Simulation summary

When HgCd2ZnS4 (space group Pmn21) (carriers: electrons) is calculated with HSE06, the HSE06 electron effective mass along the lightest direction is 0.16 m₀, the largest principal electron effective mass (HSE06) is 0.18 m₀, the assured conduction-band density of states effective mass at the HSE06 level is 0.16 m₀, the electron Fermi-surface complexity factor calculated with the HSE06 hybrid functional is 0.9, the assured Nv*K* for electrons (HSE06) is 0.9 and the minimum vertical separation between the two lowest conduction bands near the CBM (HSE06) is 1.3 eV.
We ran r2SCAN+rVV10 on CoSi2(110) grown on SrO(100), lattice match 2 (remark: this method failed a lab check: work of separation) and found that its work of separation per unit area is 0.750 J/m2.
When Fm-3m PrH2(111) on F-43m GaSb(110) is calculated with r2SCAN+rVV10 (remark: this method failed a lab check: work of separation), the work of separation per unit area is 1.17 J/m2.
We ran r2SCAN+rVV10 on CuAl2(110) grown on AlPO4(0001) and found that its shortest nearest-neighbor distance across the interface is 1.82 Å and its potential step due to the interface dipole is -1.25 eV.
We ran r2SCAN+rVV10 with HSE06 band edges on Mo(110) on top of CuAlS2(101) (remark: this method failed a lab check: a barrier's change between two metals on one substrate) and found that its ΦBn is 1.59 eV and its ΦBp is 1.55 eV.
We ran r2SCAN+rVV10 with HSE06 band edges on GdTaO4(001) covered by SrTiO3(110) (remark: 4f levels left out) and found that its hole barrier from SrTiO3 into GdTaO4 is 0.735 eV and its electron barrier from GdTaO4 into SrTiO3 is -1.53 eV.
We ran r2SCAN on V2ReCo (space group P42/mmc) and found that its incompressibility is 254 GPa.
When a RhTe2 contact to single-layer ZrS2 is calculated with r2SCAN+rVV10 with HSE06 band edges (remark: this method failed a lab check: a barrier's change between two contacts, against spectra), the ΦBn is 0.316 eV and the ΦBp is 1.67 eV.
When Fd-3m Co3O4(100) on I-42m Cu2CdGeSe4(001) is calculated with r2SCAN+rVV10, the work of separation per unit area is 1.57 J/m2, the shortest nearest-neighbor distance across the interface is 1.85 Å and the potential step due to the interface dipole is 0.808 eV.
We ran r2SCAN+rVV10 on P42/nmc HgI2(001) on P-1 Ca2V2O7(100) and found that its work of separation per unit area is 0.217 J/m2, its shortest nearest-neighbor distance across the interface is 3.06 Å and its potential step due to the interface dipole is -0.100 eV.
We ran r2SCAN+rVV10 on Pt(100) grown on BiTi8O7(010) and found that its work of separation per unit area is 3.99 J/m2, its shortest nearest-neighbor distance across the interface is 2.39 Å and its contact potential difference V_CPD is 2.65 eV.
We ran r2SCAN on La2Y2O5(O2) (space group C2/m) and found that its ΔHf is -3.43 eV atom⁻¹.
We ran HSE06 with spin–orbit coupling on Si0.5625Ge0.40625Sn0.03125/Si0.96875Ge0.03125 on Si(001) and found that its electron barrier from Si0.5625Ge0.40625Sn0.03125 into Si0.96875Ge0.03125 is -0.123 eV, its hole barrier from Si0.5625Ge0.40625Sn0.03125 into Si0.96875Ge0.03125 is 0.501 eV, its calculated Eg(Si0.5625Ge0.40625Sn0.03125) is 0.719 eV and its calculated Eg(Si0.96875Ge0.03125) is 1.10 eV.
When Hf(0001) on LaScO3(100) (orthorhombic perovskite structure) is calculated with r2SCAN+rVV10 with HSE06 band edges, the ΦBn is 1.31 eV.
When Fm-3m HfN(100) on Pmc21 AlGaN2(010) [wurtzite (10-10)] is calculated with r2SCAN+rVV10, the shortest nearest-neighbor distance across the interface is 2.08 Å and the potential step due to the interface dipole is -2.38 eV.
We ran r2SCAN on V2MnFe (space group Fm-3m) and found that its net spin moment is 0.25 μB per atom.
When Nb3BeC (space group Cmcm) is calculated with r2SCAN, the crystal density is 7.22 g/cm³, the formation energy ΔEcp relative to the most competing phases is -11 meV/atom, the cohesive energy Ec is 6.58 eV atom⁻¹ and the N(EF) is 0.46 per eV per atom.
When Ho2O2Se(0001) covered by BaSe(100) is calculated with r2SCAN+rVV10 with HSE06 band edges (remark: 4f levels left out), the hole barrier from BaSe into Ho2O2Se is -0.0375 eV and the electron barrier from Ho2O2Se into BaSe is -0.333 eV.
We ran r2SCAN+rVV10 on PbClF(001) grown on Ba2CaWO6(001) and found that its work of separation per unit area is 0.715 J/m2, its shortest nearest-neighbor distance across the interface is 2.40 Å and its potential step due to the interface dipole is 4.11 eV.
We ran r2SCAN on TaWC2 (space group P-6m2) and found that its volume per atom is 10.9 Å^3/atom.
When Pt(110) grown on B6As(01-12) is calculated with r2SCAN+rVV10 (remark: this method failed a lab check: work of separation), the work of separation per unit area is 3.46 J/m2.
We ran r2SCAN+rVV10 on YOF(0001) grown on Cs2O(0001) and found that its work of separation per unit area is 0.206 J/m2, its shortest nearest-neighbor distance across the interface is 3.10 Å and its potential step due to the interface dipole is 0.242 eV.
We ran r2SCAN+rVV10 on Fm-3m SrCl2(111) on P-6m2 GaSe(0001) and found that its work of separation per unit area is 0.162 J/m2, its shortest nearest-neighbor distance across the interface is 3.48 Å and its potential step due to the interface dipole is 0.101 eV.
We ran r2SCAN+rVV10 on BaZrO3(110) grown on ZnCr2O4(110), lattice match 2 and found that its work of separation per unit area is 2.94 J/m2, its shortest nearest-neighbor distance across the interface is 1.91 Å and its potential step due to the interface dipole is -1.12 eV.
We ran r2SCAN+rVV10 with HSE06 band edges on MoTeS on PtSTe and found that its electron barrier from PtSTe into MoTeS is -0.794 eV.
We ran r2SCAN+rVV10 with HSE06 band edges on P63mc CdBr2(0001) [4H polytype] on F-43m BN(110) and found that its hole barrier from CdBr2 into BN is -0.0452 eV and its electron barrier from BN into CdBr2 is -1.95 eV.
We ran r2SCAN+rVV10 on YSi(111) grown on cubic ZnS(110) and found that its shortest nearest-neighbor distance across the interface is 2.43 Å and its potential step due to the interface dipole is -0.927 eV.
We ran r2SCAN+rVV10 on P6/mmm TaB2(10-11) on R-3c InF3(10-14), fit 2 and found that its shortest nearest-neighbor distance across the interface is 2.05 Å and its potential step due to the interface dipole is -1.60 eV.
We ran r2SCAN+rVV10 with HSE06 band edges on Li2S(111) covered by Mg2Si(111) and found that its hole barrier from Mg2Si into Li2S is 2.57 eV and its electron barrier from Li2S into Mg2Si is -1.21 eV.
When Au(111) grown on K3OI(100) is calculated with r2SCAN+rVV10, the shortest nearest-neighbor distance across the interface is 2.22 Å and the potential step due to the interface dipole is 3.26 eV.
We ran r2SCAN+rVV10 on Fm-3m Al(100) on P21/c La2Si2O7(100) (remark: this method failed a lab check: work of separation) and found that its work of separation per unit area is 0.418 J/m2.
When Ti6IrGa (space group Pm-3) is calculated with PBEsol, the shear modulus is 29 GPa and the modulus of elasticity in tension is 81 GPa.